DFT-PBEsol predicts that LuZrTi2P2 (I4mm) (+1.5% biaxial strain in the (001) plane) has a density of states within about 0.2 eV of the Fermi level of 0.772 states/eV per atom, an energy relative to the unstrained cell of 6.593 meV/atom and a mean in-plane stress, positive in tension of 4.071 GPa.
DFT-r2SCAN gives CuAsS (P-3m1) ((10-10) plane strained biaxially by -1.6%) a density of states within about 0.2 eV of the Fermi level of 0.250 states/eV per atom, an energy relative to the unstrained cell of 3.373 meV/atom and a mean in-plane stress, positive in tension of -1.904 GPa.
HISS gives NbPdGeSi (Pmn21) a density of states within about 0.2 eV of the Fermi level of 0.549 states/eV per atom.
AM05 gives Ti3GaC (Cmcm) (uniaxially strained by -1.6% along [001]) a density of states within about 0.2 eV of the Fermi level of 0.704 states/eV per atom.
DFT (LDA) predicts that TiGaSi (Cmcm) (+2.4% biaxial strain in the (001) plane, other dimensions held) has a density of states within about 0.2 eV of the Fermi level of 0.515 states/eV per atom, an energy relative to the unstrained cell of 14.59 meV/atom and a mean in-plane stress, positive in tension of 6.390 GPa.
DFT-HSE06 predicts that YMnIr2Al (I-4m2) (remark: not the ground state) has a density of states within about 0.2 eV of the Fermi level of 0.405 states/eV per atom, a spin polarisation near the Fermi level of -11.49 % and a largest spin moment on one atom of 4.076 μB.
HISS gives Gd3ScO (Pm-3m) (remark: not the ground state) a density of states within about 0.2 eV of the Fermi level of 0.375 states/eV per atom, a spin polarisation near the Fermi level of 37.63 % and a largest spin moment on one atom of 7.262 μB.
LDA (VWN) predicts that MgPtCuGa (F-43m) has a density of states within about 0.2 eV of the Fermi level of 0.301 states/eV per atom and a mean Fermi velocity of 10.60 10⁵ m/s.
WC gives Ga3SbN3As (P3m1) a density of states within about 0.2 eV of the Fermi level of 0.248 states/eV per atom.
DFT (LDA) predicts that PtGe (P3m1) (on the lattice of SnGe) has a density of states within about 0.2 eV of the Fermi level of 0.863 states/eV per atom.
r2SCAN+D3(BJ) predicts that TiMo6 (R-3m) has a density of states within about 0.2 eV of the Fermi level of 0.472 states/eV per atom.
DFT-HSE06 predicts that Ru5Rh3 (Amm2) has a density of states within about 0.2 eV of the Fermi level of 0.753 states/eV per atom.